Computed values

| compound | symmetry | system | functional | remark | γ_surf [J/m^2] |
|---|---|---|---|---|---|
| Ba4In2O (barium indium oxide) | I4_1/amd | (001) slab | DFT (r2SCAN) | - | 0.51 |
| Zn2Sn2As3N | C2 | (100) slab | DFT (r2SCAN) | - | 0.69 |
| cubic SrVO3 | Pm-3m | (210) slab | DFT (r2SCAN) | - | 1.21 |
| Rb3SbSe4 | Pnma | (021) surface | r2SCAN+rVV10 | - | 0.30 |
| Y6TeO12 | R-3 | (21-31) slab | r2SCAN+rVV10 | - | 1.36 |
| La6ZrO12 (lanthanum zirconium oxide) | R-3 | (31-42) slab | DFT (r2SCAN) | - | 0.71 |
| CuPt-ordered Ga2AsP | R3m | (01-18) surface | DFT (r2SCAN) | - | 0.80 |
| huntite-type gadolinium gallium borate | - | (31-42) slab | DFT (r2SCAN) | - | 1.25 |
| La3As2Te | C2/m | (10-1) slab | DFT (r2SCAN) | - | 0.58 |
| Hf3ZnN (hafnium zinc nitride) | Cmcm | (010) slab | DFT (r2SCAN) | - | 2.20 |
| Ga3PSe3 | Pmn2_1 | (142) slab | r2SCAN+rVV10 | - | 0.73 |
| BeGeAsP | Cc | (10-1) slab | DFT (r2SCAN) | may be polar | 1.15 |
| hexagonal perovskite NaBa3Ru2O9 | - | (10-10) slab | DFT (r2SCAN) | - | 0.75 |
| BaIrIn6 | Immm | (121) surface | DFT (r2SCAN) | - | 0.71 |
| Zr2Co12P7 (zirconium cobalt phosphide) | P-6 | (21-31) slab | DFT (r2SCAN) | - | 2.06 |
| Na5YO4 (sodium yttrium oxide) | Immm | (001) slab | DFT (r2SCAN) | - | 0.59 |
| Mg2ZnS3 (magnesium zinc sulfide) | Cmc2_1 | (110) slab | DFT (r2SCAN) | - | 0.56 |
| HgPb2Sb2 (mercury lead antimonide) | R-3m | (01-12) slab | r2SCAN+rVV10 | perhaps lowered by a distortion | 0.46 |
| YNi2B2C | I4/mmm | (110) surface, no spin | DFT (r2SCAN) | - | 1.90 |
| tricopper arsenide (Cu3As) | Pm-3m | (110) slab | DFT (r2SCAN) | - | 0.94 |
| AgHgSeF | Pmma | (111) slab | DFT (r2SCAN) | - | 0.19 |
| Ag2HgSiSe3S | Pmn21 | (010) surface | DFT (r2SCAN) | - | 0.16 |
| CaBeSe2 (calcium beryllium selenide) | I-42d | (211) slab | DFT (r2SCAN) | perhaps lowered by a distortion | 0.46 |
| ordered AgBSe0.5S1.5 | C2 | (210) slab | DFT (r2SCAN) | - | 0.32 |